Simulation summary

Formula & Space group & Theory & Total magnetic moment per atom [Bohr magnetons per atom] \\
\hline
hexagonal Fe$_2$BaH$_6$ & P6/mmm, hexagonal & r2SCAN & 0.00 \\
trigonal LaAg$_2$Cs$_3$F$_9$ & P$\bar{3}$m1, trigonal & r2SCAN & 0.07 \\
rhombohedral CuCo$_2$La & R3m, rhombohedral & r2SCAN & 0.00 \\
cubic AlCoNi$_2$ & F$\bar{4}$3m, cubic & r2SCAN & 0.62 \\
monoclinic GaMnCr$_4$ & C2/m, monoclinic & r2SCAN & 0.00 \\
monoclinic TiNaRb$_2$Br$_6$ & C2/m, monoclinic & r2SCAN+U+rVV10 & 0.10 \\
triclinic C$_7$H$_4$FeN$_3$O$_2$S$_2$ & P$\bar{1}$, triclinic & r2SCAN+rVV10 & 0.00 \\
trigonal NiCuNaF$_6$ & P$\bar{3}$1c, trigonal & r2SCAN+U & 0.00 \\
orthorhombic CoFr$_2$SiO$_4$ & Cmc2$_1$, orthorhombic & r2SCAN+U & 0.00 \\
tetragonal AuCo$_2$Ti$_2$ & P4/mbm, tetragonal & r2SCAN & 0.00 \\
SrCuPdF6 & P312 & r2SCAN & 0.00 \\
tetragonal YbCaGe$_2$N$_4$ & I$\bar{4}$, tetragonal & r2SCAN & 0.00 \\
monoclinic IrMnO$_4$ & P2$_1$/c, monoclinic & r2SCAN+U & 0.00 \\
monoclinic Ir$_8$FeCr$_2$ & C2/m, monoclinic & r2SCAN & 0.00 \\
tetragonal Ga$_2$Co$_2$Mg & P4/m, tetragonal & r2SCAN & 0.00 \\
triclinic Ti$_3$Ba$_3$O$_8$ & P$\bar{1}$, triclinic & r2SCAN+U & 0.00 \\